Simulation summary

Zr<sub>4</sub>As<sub>5</sub>P<sub>3</sub> in Pm, monoclinic / PET-OMat-S (machine-learned potential) / bulk elastic modulus: 115 GPa